Computed values

When TiVC2 (P63/mmc) is calculated with GGA-PBEsol, the elastic constant C33 is 461.5 GPa, the elastic constant C44 is 111.3 GPa, the Poisson's ratio (Hill average) is 0.293, the longitudinal speed of sound in a polycrystal is 9.378 km/s, the transverse speed of sound in a polycrystal is 5.072 km/s and the elastic Debye temperature is 802.3 K. When tetragonal gallium sulfide Ga₂S₅ (I4/m) is calculated with GGA-PBEsol, the elastic constant C33 is 122.4 GPa, the elastic constant C44 is 19.44 GPa, the Poisson's ratio (Hill average) is 0.152, the longitudinal speed of sound in a polycrystal is 4.378 km/s, the transverse speed of sound in a polycrystal is 2.804 km/s and the elastic Debye temperature is 336.0 K. When trigonal Sc-Cu-Ga compound Sc₂CuGa₃ (P3m1) is calculated with GGA-PBEsol, the elastic constant C33 is 147.8 GPa, the elastic constant C44 is 80.26 GPa, the Drude plasma energy (mean over directions) is 2.596 eV, the Drude plasma energy (in the basal plane) is 2.950 eV, the Drude plasma energy (along c) is 1.679 eV and the resistivity times mean free path, ρλ (mean over directions) is 34.73 10⁻¹⁶ Ω m². We ran HSE06 on tetragonal tin selenide Sn₄Se₅ (I4/m) and found that its elastic constant C33 is 82.35 GPa, its elastic constant C44 is 12.93 GPa, its Poisson's ratio (Hill average) is 0.327, its longitudinal speed of sound in a polycrystal is 3.375 km/s, its transverse speed of sound in a polycrystal is 1.710 km/s and its elastic Debye temperature is 189.2 K.